Calculated properties

Q: What does PBEsol (partly with r2SCAN force constants) + T-matrix give for a vanadium atom occupying a Si lattice site in 4H-SiC (4H, Si(k) site, charge state -1, 2 unpaired electrons) (remark: not checked against measurements; the defect's scattering is probably a little low; a charged defect's resonance can depend on the cell's size; leaves out scattering by the defect's spin or reorientation; from a small supercell, whose images affect the defect strongly; sensitive to a small gap between the defect's levels)?
A: The lowest resonant phonon-scattering frequency (sharp or broad, from the scattering phase shifts) is 4.5 THz.